crystal & symmetry & functional & E$_f$ [eV per atom] \\
\hline
Al$_4$InP$_4$As & R3m & GGA-PBEsol & -0.46 \\